According to r2SCAN+rVV10, tricarbonyl(trimethylenemethane)ruthenium adsorbed on a full inhibitor layer of 1,3-dimethylimidazol-2-ylidene (bound by IMe → C5H7N2* + ½ H2; 3.4 per nm²), less one molecule per cell, on bare Cu(111) (1.48 nm² cell) (remark: not checked against measurements) has a molecular ΔE_ads (negative for binding) of -0.58 eV.
According to HSE06+D3(BJ), an O vacancy in the near-interface region of amorphous SiO2 on a single MoS2 layer (z = 2.7 Å into a-SiO2 (z = 0 at interface 1), bonding neighbors: 2 Si) (remark: one site in one model; a metastable level; not converged with the cell's size; this method missed its lab check) has a thermodynamic charge transition level ε(+2/+1) relative to the valence band maximum of monolayer MoS2 of 0.47 eV, a transition level below conduction band of monolayer MoS2 (+2/+1) of 1.65 eV, a (+2/+1) charge transition level above the VBM of amorphous SiO2 of 3.19 eV and a trap depth below the conduction band of amorphous SiO2, +2/+1 transition of 4.29 eV.
According to r2SCAN with half a core hole, an O atom (of a hydroxyl; neighbours Ga at 1.95 Å (which has 4 O), Ga at 2.17 Å (5 O), Zn at 2.20 Å (5 O); H at 0.976 Å; 0.98 Å from the defect) at interstitial H (charge +1; as a hydroxyl; nearest metals Ga at 2.4 Å, Ga at 2.6 Å, Zn at 2.6 Å, Zn at 2.9 Å and Ga at 3.0 Å) in low-density a-InGaZnO4 (ρ = 5.53 g/cm³) (convolved with a 1 eV broadening function, energies calibrated on the observed peak of ZnO) (remark: such values missed their lab check; a learned potential made the glass) has a X-ray absorption onset E_onset at the O K edge (0.25 Mb criterion) of 534.59 eV, an intensity-weighted mean energy of the O K-edge absorption (528–548 eV) of 540.09 eV, an oxygen K-edge absorption peak energy (1st of 2 peaks) of 537.0 eV and an energy of the 2nd of 2 maxima in the oxygen K-edge X-ray absorption spectrum of 540.0 eV.
At the RPBE + defect scattering theory level, an Al-on-Hf antisite defect in tetragonal Al3Hf (space group I4/mmm, tetragonal) (D0₂₂ phase) (remark: not checked against measurements) shows an average residual resistivity per at.% over crystal directions, dilute limit of 26.5 μΩ cm per at.%.